DFT results

formula  symmetry  method  result  experiment
PbAl2TiO6  R32  SevenNet-l3i5 (machine-learned potential)  ΔE_f -2.35 eV/atom  -
ZnO  P42/mnm  HSE06@PBE  calculated energy band gap 2.49 eV  ZnO (phase not stated): band gap 3.4 eV (Zn-excess phosphor)